1. YPd3Al2 (P6_3/mmc, #194), neutral C interstitial, 36-atom cell: optPBE-vdW DOS within ~0.4 eV of E_F 0.442 states/eV per atom
2. CaMgAl4 (F-43m, #216), neutral Al vacancy defect, 48-atom cell: DFT-PBEsol DOS within ~0.4 eV of E_F 0.523 states/eV per atom
3. Ca2Pt4NiGe3 (P-4m2), neutral Ge-on-Pt antisite (site 3 of 3), 30-atom cell: DFT (LDA) DOS within ~0.4 eV of E_F 0.589 states/eV per atom
4. bcc Nb: DFT-HSE06 DOS within ~0.4 eV of E_F 1.223 states/eV per atom